Computed values

When the (001) surface of GaP (P42/mnm) (7.7 Å film) is calculated with DFT (PBEsol), the surface formation energy is 0.77 J/m². As measured, GaP (F-43m) has a surface energy of 2.6 J/m² (single crystal, (100) face, indentation bend fracture). We ran PET-OMat-S (machine-learned potential) on neutral V_Ga (site 4 of 4) in monoclinic Ga2AlN3 (Pm, No. 6) (48-atom cell, μi = μi(pure element)) and found that its formation energy is 7.23 eV.